rhombohedral Sc2InN (R-3m), +2% uniaxial strain parallel to [0001] / r²SCAN / a-axis lattice constant: 3.264 angstrom / c-axis length: 22.68 angstrom / crystallographic density D_x: 5.208 g/cm³ / mean NN distance: 2.478 angstrom / shortest In–neighbor distance in the first coordination shell: 3.180 angstrom / longest center-to-vertex distance in the In coordination polyhedron: 3.264 angstrom
tetragonal Y2CuZn4Ga3 (P-4m2) / r²SCAN / a-axis lattice constant: 4.089 angstrom / c-axis length: 10.50 angstrom / crystallographic density D_x: 6.732 g/cm³ / mean NN distance: 2.579 angstrom